DFT results

According to DFT-PBEsol, interstitial Zr in rutile SnO2 (P42/mnm) (in the lowest form on its migration path) (remark: not checked against measurements) has a minimum principal component of the elastic dipole tensor, charge state +4, Fermi level at the valence band maximum (positive for expansion) of 12.9 eV, a second-largest principal value of the elastic dipole tensor Pij at q = +4 with the Fermi level at the valence band edge (positive sign for expansion) of 18.7 eV and a maximum eigenvalue of the elastic dipole tensor Pij for q = +4 and EF = E_VBM (positive = expansive) of 26.6 eV.
At the RPBE on rescaled r2SCAN geometries level, a free-standing [001] nanowire (d = 0.45 nm) of platinum silicide Pt2Si (I4/mmm) (Pt4Si2 per period, 6 atoms in total) (remark: not checked against measurements; partly reconstructed from the ideal cut) shows an E − E_bulk per atom at 0 K of 1.095 eV atom⁻¹ and an energy relative to bulk, normalised to the nominal surface area (T = 0 K) of 1.23 J m-2.
According to B3LYP-D4/C-PCM, the fourth intermediate in the aqueous cleavage of the Si-O bond of SiF3-OGa(OH)2(H2O) (a cluster model of a silicate of Ga) by F⁻ (3 further explicit waters, etchant at 1 mol/L, associative path; at this point: adduct) has a Si(central)–O(leaving) bond length of 1.886 Å.
According to r2SCAN molecular dynamics, the recoil ejection of GeH from the surface of Si0.5Ge0.5(100)-(2×1):H surface with one H bonded to each dimer atom (recoil group: whole GeH, direction: outward normal, Ge-Si bonds to surface: 3, depth of group's Ge below highest atom: 1.49 Å, cell: 1.22 nm², temperature: 0 K) (remark: not checked against measurements) has a kinetic energy left in the outward centre-of-mass motion of GeH once free of the surface, estimated for a recoil of 9.832 eV of 0.33 eV and a kinetic energy left in the outward centre-of-mass motion of GeH once free of the surface, estimated for a recoil of 11.63 eV of 2.87 eV.
According to RPBE//rev-vdW-DF2, CH3OH* → CH3* + OH* over Ru(0001) precovered with 4-isopropyltoluene at 0.6 nm⁻² (1.59 nm² cell, cymene: p-cymene) (remark: not checked against measurements) has a reaction energy E_rxn, non-interacting separate adsorbates of -0.50 eV.
According to DFT-r2SCAN, a rhodium interstitial (Rh_i) in molybdenum phosphide MoP (P-6m2) (remark: not checked against measurements) has a Rh defect formation energy (reference: elemental bulk Rh) of 4.59 eV.
According to rev-vdW-DF2, the band of the Si-O stretch of OH bonded to Ru and Si (one mode per cell) at the reacting site after the step O-H* + Ru(EtCp)(dmpd) → O-Ru(dmpd)* + EtCpH (dmpd = 2,4-dimethylpentadienyl) on α-cristobalite SiO2(101) surface with 4.9 single silanol groups per nm² (cell covering 1.6 square nanometres) (remark: such values missed their lab check in r2SCAN+rVV10; the product may have lower forms) has a harmonic wavenumber of 839 cm^-1.
At the RPBE on r2SCAN geometries level, dissolved Mg in TiSi2 (Cmcm) (rich limits set by the pure elements or spontaneous vacancies, ignoring other compounds) (remark: the same calculation in r2SCAN missed its lab check) shows an activation energy for Si-vacancy-mediated diffusion at equilibrium under Ti-rich conditions, referenced to the most stable site of 0.65 eV and an equilibrium activation energy for diffusion by the Si vacancy mechanism, relative to its most stable site (Si-rich limit) of 1.34 eV.